We ran LAK on r2SCAN geometries on a Zn atom (bonded to 4 O; 3.66 Å from the defect) at an O vacancy holding one H (charge -1; as H on metal; the missing O was bonded to 1 In and 2 Ga; nearest metals Ga at 1.9 Å, In at 2.0 Å, Ga at 2.7 Å, Zn at 3.1 Å and Zn at 3.3 Å) in amorphous mixed oxide of indium, gallium and zinc in the atomic proportions 2:1:1 (remark: such values missed their lab check; a learned potential made the glass; it may ionize in a larger cell; metals trap two of the electrons, and in HSE06 such forms are almost never as stable as charge +1) and found that its ⁶⁷Zn quadrupolar coupling constant C_Q is -23.4 MHz.
We ran HSE06-D3(BJ)//r2SCAN+rVV10 on the reaction O-[C8H11O2Si]* + Hf(NMe2)4 → O-Hf(NMe2)3* + [C8H11O2Si]NMe2* (Hf(NMe2)4 = tetrakis(dimethylamido)hafnium) at a full inhibitor layer of trimethoxy(phenyl)silane (bound by SiPh(OMe)3 + H* → SiC8H11O2* + CH4O; 2.5 per nm²) on a-HfO$_{2}$ with an OH site density of 6.7 sites/nm² (surface cell area 1.19 nm²) (remark: not checked against measurements; from a constrained structure, not a true saddle; one patch of a glass that a learned potential made) and found that its TS energy relative to separated reactants is 3.73 eV and its reaction barrier from the adsorbed state is 4.61 eV.
We ran rev-vdW-DF2 on solid Fe(C8H14NO)2 (C8H14NO has SMILES CC([O-])=CC(C)=NC(C)C) (molecular crystal, space group Iba2, 4 formula units per primitive cell) (remark: this method missed its lab check on differences between like compounds; this functional's sublimation energies depend on the pseudopotentials) and found that its static-lattice sublimation energy is 138.5 kJ/mol, its estimated sublimation enthalpy ΔH$_{sub}$ at 298 K (static ΔE$_{sub}$ − 2RT) is 133.5 kJ/mol, its ΔE (crystal → unrelaxed gas-phase molecules) is 141.8 kJ/mol and its energy change upon gas-phase geometry optimization of a molecule extracted from the crystal is -3.3 kJ/mol.
When the gas-phase reaction TiCp(OMe)3 → TiCp(OMe)2 + OMe is calculated with ωB97M-V//PBE0-D3(BJ) (remark: not checked against measurements; unsure, as CCSD(T) disagrees), the bond dissociation enthalpy (BDE) at 298 K is 325.5 kJ/mol, the Gibbs free energy of reaction at 298 K and 1 bar is 274 kJ/mol, the Gibbs free energy of reaction at 500 K and 1 bar is 238 kJ/mol and the Gibbs free energy of reaction at 700 K and 1 bar is 202 kJ/mol.
When the gas-phase dissociative ionization e⁻ + guan → (CH3)2CHNC(N(CH3)2)NC(CH3)2⁺ + H + 2 e⁻ (parent molecule: the neutral radical of the N,N'-diisopropyl-2-dimethylamidoguanidinato ligand) is calculated with PBE0-D3(BJ)//ωB97X-D3(BJ) (remark: not checked against measurements), the thermochemical onset at 0 K is 8.15 eV.
We ran r2SCAN ΔSCF on r2SCAN+rVV10 geometries on a C atom (bonded to 3 H and Al; one of 2 alike) of intact adsorbed AlMe2F on α-cristobalite SiO2(101) with 4.9 single silanols per nm² (coverage 0.61 per nm²) (remark: its lab check passed, but had no case like this) and found that its C 1s core-electron binding energy (CEBE) from the adsorbate-free substrate's vacuum level on a scale anchored to one measured line is 288.80 eV.
We ran r2SCAN on r2SCAN+rVV10 geometries on a Cl atom (in Cl3Si; bonded to Si, and to Cu of the surface) of reacted SiCl4 (split into Cl3Si (on Cu) and Cl (on Cu)) on clean Cu(111) surface (adsorbed at a surface density of 1.14 × 10¹⁴ per cm²) (remark: other products may be lower) and found that its Q$_{Bader}$ of Cl (ground state) is -0.72 e, its Q$_{Bader}$ of Cl (final state, incl. core-hole charge) is -0.07 e and its adsorbate Bader electron gain in the core-hole state (overstates charge transfer) is 0.61.
We ran ωB97M-V//ωB97X-D3(BJ) on gaseous IrMeCl (name: chloro(methyl)iridium) (remark: a ground state's spin is unsure; not a one-electron transition, so may not be a spectrum's first strong band) and found that its Ir 5d contribution to the orbital from which the electron is removed in vertical ionisation is 84 %, its Cl 3p contribution to the orbital from which the electron is removed in vertical ionisation is 15 % and its RMS radius of the vertically ionized orbital is 1.4 angstrom.
When polar orthorhombic (Pca21) ZrO2 with Al on 6.25% of the cation sites and F on 3.12% of the anion sites (stress-free, one quasi-random Zr30Al2O62F2 cell) is calculated with DFT-HSE06 (remark: not checked against measurements), the mean high-frequency relative permittivity is 4.53.
When Mg on Si's site in zinc-blende GeSi in F-43m is calculated with DFT-HSE06, the closest magnesium–germanium distance, charge state 0 is 2.47 angstrom, the Mg dopant offset from the lattice site at q = 0 is 0.13 angstrom, the closest magnesium–germanium distance, charge state -1 is 2.49 angstrom, the Mg dopant offset from the lattice site at q = -1 is 0.14 angstrom, the closest magnesium–germanium distance, charge state -2 is 2.46 angstrom and the Mg dopant offset from the lattice site at q = -2 is 0.07 angstrom.
When the reaction SiOC(CH3)(CHC(CH3)(O))* → acac* + Si* on Ni/Si-terminated NiSi(010) (axes b < a < c) (acac: acetylacetonate) is calculated with harmonic transition-state theory on r2SCAN+rVV10//rev-vdW-DF2 (remark: the same calculation in rev-vdW-DF2 missed its lab check on barriers), the log10(k$_{1}$/s⁻¹), forward step, T = 200 °C is 2.7, the log10(k$_{1}$/s⁻¹), forward step, T = 300 °C is 4.5, the log10(k$_{1}$/s⁻¹), forward step, T = 400 °C is 5.8 and the common logarithm of the rate constant of the back reaction in s⁻¹ per site, at 300 °C and unit coverages is -1.2.
We ran HSE06 ΔSCF on a Si atom (bonded to 4 O at 1.62 to 1.66 Å; 4.8 Å into the amorphous SiO2 from the interface) in a stack of nitrided SiO2 on Si0.75Ge0.25(110) strained to Si (remark: atoms' shifts narrowly missed their lab check; one small model of the interface; the frozen core made Si's shifts 12% too large in test molecules; includes this model's interface dipole) and found that its E$_{B}$ − ⟨E$_{B}$⟩ for Si 2p (average taken inside the Si$_{0.75}$Ge$_{0.25}$) is 4.01 eV.
We ran r2SCAN+rVV10 on the reaction Zn-O + H2O → Zn-OH + H-O of one molecule with one Zn-O bond in non-crystalline InGaZnO$_{4}$ (at one 2.05 Å bond chosen for a low-lying TS, where the attacked Zn has 4 O neighbors and the leaving O has 2 Ga and 2 Zn, at 99°, 113° and 126° to the bond) (remark: a learned potential made the glass; other bonds change too) and found that its ZPVE contribution to the reactant-complex energy (w.r.t. the infinitely separated molecule and glass) is 0.10 eV and its ΔZPE of reaction (vs. free molecule + bare glass) is 0.11 eV.
When the B interstitial in GeAsSe in Pnna is calculated with DD-RSH-CAM (remark: a charge may not be stable; a lower state may be missing; the guest may have taken a host atom's site; this method missed its lab check), the (+3/+1) charge transition level above the VBM is 0.21 eV and the (+3/+1) charge transition level below the CBM is 2.27 eV.
We ran RPBE on titanium (Ti) in P6$_{3}$/mmc (pure shear stress on the (10-10) plane in the [-12-10] direction) (remark: in r2SCAN the structure is unstable, or nearly so, even before it's strained; sensitive to the electronic smearing) and found that its τ$_{true}$ at shear strain γ = 12.2% is 3.05 GPa and its τ$_{true}$ at shear strain γ = 14% is 2.92 GPa.
We ran LAK on r2SCAN geometries on an O atom (bonded to 3 In and 1 Ga at 2.06 to 2.13 Å) in amorphous In-Ga oxide (In:Ga = 2:1) (defect-free, quenched sample 2) (remark: such values missed their lab check; a learned potential made the glass) and found that its ¹⁷O quadrupolar coupling constant C_Q is 1.22 MHz.
When aqueous [Fe(CN)5(H2O)]²⁻ (octahedral, doublet, ligand bound by 5 C; ligand, in any protonation state: cyanide) is calculated with ωB97M-V/SMD//B3LYP-D4 with no outer waters, the Fe partial atomic charge (IAO) is 1.01 e, the ⟨q$_{IAO}$(CN)⟩ per ligand is -0.64 e, the net charge of the inner-sphere water molecule in the intrinsic atomic orbital basis is 0.18 e, the q$_{IAO}$(most positive H) is 0.442 e and the spin population on Fe is 1.09.
When monoclinic (P21/c) HfO2 with Ti on 12.5% of the cation sites (clamped to the polar phase's (111) plane at 0% biaxial strain, in its own lowest orientation, one quasi-random Hf28Ti4O64 cell) is calculated with DFT (LDA) (remark: not checked against measurements), the average clamped static dielectric constant is 27.7, the ε$_{zz}$(0) at fixed strain, z along the film normal, long axis ≈55° and twofold axis ≈55° from z, z within its acute angle is 25.0, the mean high-frequency relative permittivity is 5.23, the lowest principal low-frequency permittivity at constant strain, electronic plus ionic is 16.9, the intermediate principal static dielectric constant at constant strain is 26.8 and the largest principal static dielectric constant at fixed strain is 39.6.
When vanadium hemicarbide (V$_{2}$C) in Pbcn is calculated with optB88-vdW//rev-vdW-DF2 (remark: not checked against measurements), the Gibbs energy of formation, harmonic approximation, 200 °C is -0.494 eV per atom, the Gibbs energy of formation, harmonic approximation, 300 °C is -0.488 eV per atom and the Gibbs energy of formation, harmonic approximation, 400 °C is -0.482 eV per atom.
When ZrAu$_{3}$ in Pmmn ((010)-oriented top face, current direction [100], single-crystalline, specularity p = 0, a axis shorter than b) is calculated with r2SCAN + a Boltzmann size-effect model (remark: not checked against measurements; its bulk resistivity comes from a calculation that missed its lab check), the ρ$_{film}$ (5 nm, 295 K) is 62.1 μΩ cm, the ρ$_{film}$ (10 nm, 295 K) is 46.1 μΩ cm and the ρ$_{film}$ (20 nm, 295 K) is 38.5 μΩ cm.
We ran r2SCAN + Landauer transport on the fcc Rh(111)–C2/m CuAl(010) contact (stacking from bottom to top, 11:1 coincidence cell, strain ≤ 2.4%, close-packed rows rotated by 5° from one crystal to the next) (remark: this method missed its lab check on sharp joins of pure metals; an idealized interface; it has moments that may be an artifact; a lower structure may exist) and found that its AR is 1.18 fΩ m², its mean electron reflection probability for incidence from the lower Rh is 79.7 %, its mean electron reflection probability, upper CuAl side is 27.4 % and its ballistic Landauer conductance per unit area is 0.4546 ×10¹⁵ S/m².
We ran r2SCAN+rVV10 on single-layer MoSe$_{2}$ stacked on polar single-layer In$_{2}$S$_{3}$ with the α-In$_{2}$Se$_{3}$ structure (30°-twisted 2×2-on-√3×√3 heterostructure, misfit strain in the polar layer, its tetrahedral side in contact, its dipole directed toward MoSe$_{2}$) (remark: not checked against measurements) and found that its VBM energy difference ΔE$_{VBM}$ (MoSe$_{2}$ minus polar layer) is 0.103 eV, its energy of the highest MoSe$_{2}$ valence state with respect to the vacuum underneath the polar layer is -7.231 eV, its E$_{CBM}$(MoSe$_{2}$) − E$_{CBM}$(polar layer) is -0.042 eV and its MoSe$_{2}$ CB edge vs. vacuum below the polar layer is -5.647 eV.
When the reaction Ru(dmbd)(CO)3 → C9H9O3Ru* + H* (dissociative adsorption; dmbd = 2,3-dimethylbutadiene) on Pt(111), with a quarter layer of O in fcc hollows (2×2) (1.07 nm² supercell) is calculated with r2SCAN+rVV10 (remark: not checked against measurements), the adsorption energy before reaction (negative if bound) is -1.73 eV.
When aqueous [Co(C2H7NO)2(H2O)2]²⁺ (octahedral, quartet, ligand bound by 2 alcohol OH and 2 amine N, protonated at coordinated alcohol O ×2; ligand, in any protonation state: ethanolamine) is calculated with B3LYP-D4/C-PCM with 12 explicit outer waters, the avg. d(Co–N_amine) is 2.119 angstrom, the mean bond length from Co to the ligand's alcohol OH is 2.220 Å, the ⟨r(Co–OH2)⟩ is 2.149 angstrom, the number of H-bonds donated to outer-shell waters is 7 and the number of HOH···solute hydrogen bonds from the outer waters is 4.
We ran harmonic transition-state theory on optB88-vdW//rev-vdW-DF2 on the dissociation of adsorbed N$_{2}$H$_{4}$ into 2 adsorbed NH$_{2}$ on Ir(111) with 7.8 preadsorbed NH per nm² (supercell area of 1.03 nm²) (remark: the same calculation in rev-vdW-DF2 missed its lab check on clean surfaces' barriers; the layer rearranges into a higher form than its reference, and a lower one may exist; the barrier may be too high, as the path starts above the reactants' lowest state) and found that its log10(k$_{1}$/s⁻¹), forward step, T = 200 °C is 6.8, its log10(k$_{1}$/s⁻¹), forward step, T = 300 °C is 7.7 and its log10(k$_{1}$/s⁻¹), forward step, T = 400 °C is 8.4.
When aluminium nitride (AlN) in P6$_{3}$mc (hexagonal wurtzite, tensile loading parallel to [2-1-10], cell otherwise free to deform) is calculated with DFT-r2SCAN, the lateral strain in the [0001] direction at 1% elongation is -0.2 %, the lateral strain in the [0001] direction at 2.5% elongation is -0.5 %, the lateral strain in the [0001] direction at 5% elongation is -1.1 %, the lateral strain in the [0001] direction at 7.5% elongation is -1.7 %, the lateral strain in the [0001] direction at 10% elongation is -2.4 % and the lateral strain in the [0001] direction at 12.5% elongation is -3.3 %.
When the reaction Ta(NMe2)5 → Ta(NMe2)4* + NMe2* (Ta(NMe2)5 = pentakis(dimethylamido)tantalum) at a full inhibitor layer of aniline (bound by aniline → C6H6N* + ½ H2; 2.0 per nm²), less one molecule per cell, on clean W(110) surface (1.48 nm² periodic slab, gas held at 10 Pa) is calculated with transition-state theory on rev-vdW-DF2//r2SCAN+rVV10 (remark: not checked against measurements; a lower path may exist; with estimated vibrations), the Arrhenius parameter E$_{a}$ for the rate constant from the adsorbed state at 250 °C is 0.75 eV, the log10 of the surface reaction rate constant relative to the adsorbed state, k in s⁻¹, T = 250 °C is 2.3 and the log10 of the site-normalized forward reaction rate in s⁻¹ at 250 °C, treating the reaction as irreversible is -4.4.
We ran ωB97M-V//r2SCAN+rVV10 on the reaction H2(g) + Cl* → H* + HCl(g) (exchange with a surface group; the two bonds swap partners) at a surface Ge atom on Cl-covered Ge(110) (1.36 nm² cell) (remark: not checked against measurements; a higher saddle may lie on the way; includes the strain of a crowded layer) and found that its energy barrier measured from the adsorbed state is 2.05 eV, its transition state energy with respect to the isolated reactants is 1.99 eV and its reverse barrier from the adsorbed products is 2.08 eV.
We ran r2SCAN+rVV10 on an Al atom (in CH3Al; bonded to C, and to 3 Si and 3 Co of the surface) of reacted AlHMe2 (split into CH3Al (on Co and Si), H (on Co and Si) and CH3 (on Si)) on bare CoSi2(111), ending in a Si-Co-Si trilayer (coverage 0.91 per nm²) (remark: other products may be lower) and found that its length of the Al–C bond is 1.95 angstrom, its shortest Al–Si bond length to the surface is 2.52 angstrom, its longest adsorbate–surface Al–Si bond is 2.58 angstrom, its shortest Al–Co bond length to the surface is 2.70 angstrom, its longest adsorbate–surface Al–Co bond is 2.72 angstrom and its z coordinate relative to the highest non-hydrogen atom of the slab without adsorbate is 1.2 angstrom.
When Zn-Si co-doped h-BN-like AlN (8.33% Zn, 8.33% Si of cation sites), constrained to be planar (lattice-matched in plane to wurtzite (0001), biaxially strained by +2%, one SQS supercell (Al$_{40}$Zn$_{4}$Si$_{4}$N$_{48}$)) is calculated with HSE06 on r2SCAN+rVV10 geometries (remark: this method missed its lab check), the computed VBM–CBM gap (counting any defect levels) is 4.44 eV.
When the gas-phase reaction Sn(NMe2)(OiPr)3 → Sn(OiPr)3 + NMe2 is calculated with a collision-limit estimate on ωB97M(2)//PBE0-D3(BJ) (remark: not checked against measurements), the maximum possible log10 k∞ at 200 °C, k∞ in s⁻¹ is -8.5, the maximum possible log10 k∞ at 300 °C, k∞ in s⁻¹ is -3.6 and the maximum possible log10 k∞ at 400 °C, k∞ in s⁻¹ is -0.2.
When wurtzite-type AlN with indium on 16.7% of the cation sites, filling adjoining basal planes sequentially (Al$_{40}$In$_{8}$N$_{48}$ supercell, zero stress) is calculated with DFT (LDA) (remark: the same calculation in r2SCAN+rVV10 missed its lab check), the high-frequency dielectric constant perpendicular to the c axis is 4.88 and the ε∞ (E ∥ c) is 5.15.